Simulation summary

r2SCAN+rVV10 gives the reaction Si3H8(g) → Si2H5* + SiH3* (dissociative adsorption) at two top atoms that face each other across a trough (bare Si and bare Si) on otherwise hydrogen-terminated Si(110) surface (periodic surface cell, 1.25 nm²) a Si-Si distance at the transition state (a bond that the reaction forms, shorter of two) of 2.65 Å, a Si-Si distance at the transition state (a bond that the reaction forms, longer of two) of 3.13 Å, a d(Si–Si) at the TS (bond cleaved) of 2.40 Å and a lower bound on the magnitude of the imaginary frequency at the transition state of 107 cm⁻¹.